crystal & symmetry & system & method & result & experiment \\
\hline
Zn2AuInTe4 & I-42m & temperature: 300 & r2SCAN meta-GGA & phonon thermal conductivity κ$_{ph}$ in the direction where it is highest, from the Boltzmann equation with r2SCAN at room temperature 1.13 W m⁻¹ K⁻¹; isotropic average of the lattice thermal conductivity tensor at room temperature without isotopic disorder (phonon Boltzmann equation, r2SCAN meta-GGA) 1.04 W m⁻¹ K⁻¹; Γ$_{4ph}$/Γ$_{total}$ of heat-carrying phonons at room temperature (r2SCAN, BTE) 30.6 %; phonon mean free path at 50% cumulative lattice thermal conductivity at room temperature (BTE, r2SCAN) 15.0 nm; phononic thermal conductivity κ$_{ph}$ parallel to the crystallographic a axis at room temperature from the BTE at the r2SCAN level 1.13 W m⁻¹ K⁻¹; κ$_L$ along b at room temperature (r2SCAN, phonon BTE) 1.13 W m⁻¹ K⁻¹ & - \\
BIrO$_3$ & R$\bar{3}$c & temperature: 300 & r2SCAN meta-GGA & phonon thermal conductivity κ$_{ph}$ in the direction where it is highest, from the Boltzmann equation with r2SCAN at room temperature 75.89 W m⁻¹ K⁻¹; isotropic average of the lattice thermal conductivity tensor at room temperature without isotopic disorder (phonon Boltzmann equation, r2SCAN meta-GGA) 74.69 W m⁻¹ K⁻¹; Γ$_{4ph}$/Γ$_{total}$ of heat-carrying phonons at room temperature (r2SCAN, BTE) 2.9 %; phonon mean free path at 50% cumulative lattice thermal conductivity at room temperature (BTE, r2SCAN) 168.2 nm; phononic thermal conductivity κ$_{ph}$ parallel to the crystallographic a axis at room temperature from the BTE at the r2SCAN level 75.89 W m⁻¹ K⁻¹; κ$_L$ along b at room temperature (r2SCAN, phonon BTE) 75.89 W m⁻¹ K⁻¹ & - \\
Ge$_4$STe$_3$ & R$\bar{3}$m & temperature: 300 & r²SCAN+rVV10 & phonon thermal conductivity κ$_{ph}$ in the direction where it is highest, from the Boltzmann equation with r2SCAN at room temperature 3.85 W m⁻¹ K⁻¹; isotropic average of the lattice thermal conductivity tensor at room temperature without isotopic disorder (phonon Boltzmann equation, r2SCAN meta-GGA) 2.79 W m⁻¹ K⁻¹; Γ$_{4ph}$/Γ$_{total}$ of heat-carrying phonons at room temperature (r2SCAN, BTE) 7.0 %; phonon mean free path at 50% cumulative lattice thermal conductivity at room temperature (BTE, r2SCAN) 34.7 nm; phononic thermal conductivity κ$_{ph}$ parallel to the crystallographic a axis at room temperature from the BTE at the r2SCAN level 3.85 W m⁻¹ K⁻¹; κ$_L$ along b at room temperature (r2SCAN, phonon BTE) 3.85 W m⁻¹ K⁻¹ & - \\
LuAgMgTe$_3$ (lutetium silver magnesium telluride) & P6$_3$mc & temperature: 300 & r2SCAN meta-GGA & phonon thermal conductivity κ$_{ph}$ in the direction where it is highest, from the Boltzmann equation with r2SCAN at room temperature 1.15 W m⁻¹ K⁻¹; isotropic average of the lattice thermal conductivity tensor at room temperature without isotopic disorder (phonon Boltzmann equation, r2SCAN meta-GGA) 1.01 W m⁻¹ K⁻¹; Γ$_{4ph}$/Γ$_{total}$ of heat-carrying phonons at room temperature (r2SCAN, BTE) 30.5 %; phonon mean free path at 50% cumulative lattice thermal conductivity at room temperature (BTE, r2SCAN) 43.8 nm; phononic thermal conductivity κ$_{ph}$ parallel to the crystallographic a axis at room temperature from the BTE at the r2SCAN level 1.15 W m⁻¹ K⁻¹; κ$_L$ along b at room temperature (r2SCAN, phonon BTE) 1.15 W m⁻¹ K⁻¹ & - \\
chalcopyrite zinc silicon arsenide & I$\bar{4}$2d & temperature: 300 & r²SCAN+rVV10 & phonon thermal conductivity κ$_{ph}$ in the direction where it is highest, from the Boltzmann equation with r2SCAN at room temperature 23.60 W m⁻¹ K⁻¹; isotropic average of the lattice thermal conductivity tensor at room temperature without isotopic disorder (phonon Boltzmann equation, r2SCAN meta-GGA) 23.75 W m⁻¹ K⁻¹; Γ$_{4ph}$/Γ$_{total}$ of heat-carrying phonons at room temperature (r2SCAN, BTE) 10.1 %; phonon mean free path at 50% cumulative lattice thermal conductivity at room temperature (BTE, r2SCAN) 265.9 nm; phononic thermal conductivity κ$_{ph}$ parallel to the crystallographic a axis at room temperature from the BTE at the r2SCAN level 23.60 W m⁻¹ K⁻¹; κ$_L$ along b at room temperature (r2SCAN, phonon BTE) 23.60 W m⁻¹ K⁻¹ & thermal conductivity = 0.14 W/(cm K) (300 K) \\
Pt$_{16}$Sn$_{15}$S$_{17}$ (platinum tin sulfide) & R3 & temperature: 300 & r2SCAN meta-GGA & phonon thermal conductivity κ$_{ph}$ in the direction where it is highest, from the Boltzmann equation with r2SCAN at room temperature 7.71 W m⁻¹ K⁻¹; isotropic average of the lattice thermal conductivity tensor at room temperature without isotopic disorder (phonon Boltzmann equation, r2SCAN meta-GGA) 7.39 W m⁻¹ K⁻¹; Γ$_{4ph}$/Γ$_{total}$ of heat-carrying phonons at room temperature (r2SCAN, BTE) 3.3 %; phonon mean free path at 50% cumulative lattice thermal conductivity at room temperature (BTE, r2SCAN) 140.5 nm; phononic thermal conductivity κ$_{ph}$ parallel to the crystallographic a axis at room temperature from the BTE at the r2SCAN level 7.09 W m⁻¹ K⁻¹; κ$_L$ along b at room temperature (r2SCAN, phonon BTE) 7.09 W m⁻¹ K⁻¹ & - \\
Zn$_3$InAlO$_6$ (zinc indium aluminum oxide) & R3m & - & r2SCAN meta-GGA & phonon thermal conductivity κ$_{ph}$ in the direction where it is highest, from the Boltzmann equation with r2SCAN at room temperature 30.55 W m⁻¹ K⁻¹; κ$_{lat}$/α$_{linear}$ (r2SCAN, 300 K) 4.91 MW/m & - \\
YAl$_7$N$_8$ (yttrium aluminum nitride) & Cm & - & r2SCAN meta-GGA & phonon thermal conductivity κ$_{ph}$ in the direction where it is highest, from the Boltzmann equation with r2SCAN at room temperature 42.90 W m⁻¹ K⁻¹ & - \\
beryllium silicon nitride & P$\bar{4}$m2 & temperature: 300 & r2SCAN meta-GGA & phonon thermal conductivity κ$_{ph}$ in the direction where it is highest, from the Boltzmann equation with r2SCAN at room temperature 320.66 W m⁻¹ K⁻¹; isotropic average of the lattice thermal conductivity tensor at room temperature without isotopic disorder (phonon Boltzmann equation, r2SCAN meta-GGA) 293.05 W m⁻¹ K⁻¹; Γ$_{4ph}$/Γ$_{total}$ of heat-carrying phonons at room temperature (r2SCAN, BTE) 2.1 %; phonon mean free path at 50% cumulative lattice thermal conductivity at room temperature (BTE, r2SCAN) 157.5 nm; phononic thermal conductivity κ$_{ph}$ parallel to the crystallographic a axis at room temperature from the BTE at the r2SCAN level 320.66 W m⁻¹ K⁻¹; κ$_L$ along b at room temperature (r2SCAN, phonon BTE) 320.66 W m⁻¹ K⁻¹ & - \\
Al$_2$O$_6$Se & P4$_2$/mnm & temperature: 300, grain: 20 & r2SCAN meta-GGA & phonon thermal conductivity κ$_{ph}$ in the direction where it is highest, from the Boltzmann equation with r2SCAN at room temperature 42.11 W m⁻¹ K⁻¹; isotropic average of the lattice thermal conductivity tensor at room temperature without isotopic disorder (phonon Boltzmann equation, r2SCAN meta-GGA) 38.94 W m⁻¹ K⁻¹; Γ$_{4ph}$/Γ$_{total}$ of heat-carrying phonons at room temperature (r2SCAN, BTE) 2.2 %; phonon mean free path at 50% cumulative lattice thermal conductivity at room temperature (BTE, r2SCAN) 73.5 nm; phononic thermal conductivity κ$_{ph}$ parallel to the crystallographic a axis at room temperature from the BTE at the r2SCAN level 35.69 W m⁻¹ K⁻¹; κ$_L$ along b at room temperature (r2SCAN, phonon BTE) 35.69 W m⁻¹ K⁻¹ & - \\
B4 magnesium sulfide & - & temperature: 300 & r2SCAN meta-GGA & phonon thermal conductivity κ$_{ph}$ in the direction where it is highest, from the Boltzmann equation with r2SCAN at room temperature 42.14 W m⁻¹ K⁻¹; isotropic average of the lattice thermal conductivity tensor at room temperature without isotopic disorder (phonon Boltzmann equation, r2SCAN meta-GGA) 43.03 W m⁻¹ K⁻¹; Γ$_{4ph}$/Γ$_{total}$ of heat-carrying phonons at room temperature (r2SCAN, BTE) 13.8 %; phonon mean free path at 50% cumulative lattice thermal conductivity at room temperature (BTE, r2SCAN) 69.2 nm; phononic thermal conductivity κ$_{ph}$ parallel to the crystallographic a axis at room temperature from the BTE at the r2SCAN level 39.85 W m⁻¹ K⁻¹; κ$_L$ along b at room temperature (r2SCAN, phonon BTE) 39.85 W m⁻¹ K⁻¹ & - \\
Mg$_3$Po$_4$Zn & P$\bar{4}$3m & temperature: 300 & r²SCAN+rVV10 & phonon thermal conductivity κ$_{ph}$ in the direction where it is highest, from the Boltzmann equation with r2SCAN at room temperature 5.14 W m⁻¹ K⁻¹; isotropic average of the lattice thermal conductivity tensor at room temperature without isotopic disorder (phonon Boltzmann equation, r2SCAN meta-GGA) 5.17 W m⁻¹ K⁻¹; 4ph share of heat-carrying phonon scattering at room temperature in vdW-corrected r2SCAN 23 %; phonon mean free path at 50% cumulative lattice thermal conductivity at room temperature (BTE, r2SCAN) 137.0 nm; phononic thermal conductivity κ$_{ph}$ parallel to the crystallographic a axis at room temperature from the BTE at the r2SCAN level 5.14 W m⁻¹ K⁻¹; κ$_L$ along b at room temperature (r2SCAN, phonon BTE) 5.14 W m⁻¹ K⁻¹ & - \\
BBeGaO$_4$ & R$\bar{3}$ & - & r2SCAN meta-GGA & phonon thermal conductivity κ$_{ph}$ in the direction where it is highest, from the Boltzmann equation with r2SCAN at room temperature 17.52 W m⁻¹ K⁻¹; κ$_{lat}$/α$_{linear}$ (r2SCAN, 300 K) 4.87 MW/m & - \\
N$_5$PSi$_2$Zn & P2$_1$ & - & r2SCAN meta-GGA & phonon thermal conductivity κ$_{ph}$ in the direction where it is highest, from the Boltzmann equation with r2SCAN at room temperature 42.33 W m⁻¹ K⁻¹ & - \\
Ra6TmAc(BO3)6 & R-3 & temperature: 300 & r2SCAN meta-GGA & phonon thermal conductivity κ$_{ph}$ in the direction where it is highest, from the Boltzmann equation with r2SCAN at room temperature 0.78 W m⁻¹ K⁻¹; isotropic average of the lattice thermal conductivity tensor at room temperature without isotopic disorder (phonon Boltzmann equation, r2SCAN meta-GGA) 0.64 W m⁻¹ K⁻¹; Γ$_{4ph}$/Γ$_{total}$ of heat-carrying phonons at room temperature (r2SCAN, BTE) 19.7 %; phonon mean free path at 50% cumulative lattice thermal conductivity at room temperature (BTE, r2SCAN) 5.5 nm; phononic thermal conductivity κ$_{ph}$ parallel to the crystallographic a axis at room temperature from the BTE at the r2SCAN level 0.57 W m⁻¹ K⁻¹; κ$_L$ along b at room temperature (r2SCAN, phonon BTE) 0.57 W m⁻¹ K⁻¹ & - \\
Tl2MgSnTe4 & I-42m & temperature: 300 & r²SCAN+rVV10 & phonon thermal conductivity κ$_{ph}$ in the direction where it is highest, from the Boltzmann equation with r2SCAN at room temperature 0.55 W m⁻¹ K⁻¹; isotropic average of the lattice thermal conductivity tensor at room temperature without isotopic disorder (phonon Boltzmann equation, r2SCAN meta-GGA) 0.37 W m⁻¹ K⁻¹; Γ$_{4ph}$/Γ$_{total}$ of heat-carrying phonons at room temperature (r2SCAN, BTE) 28.9 %; phonon mean free path at 50% cumulative lattice thermal conductivity at room temperature (BTE, r2SCAN) 3.6 nm; phononic thermal conductivity κ$_{ph}$ parallel to the crystallographic a axis at room temperature from the BTE at the r2SCAN level 0.27 W m⁻¹ K⁻¹; κ$_L$ along b at room temperature (r2SCAN, phonon BTE) 0.27 W m⁻¹ K⁻¹ & - \\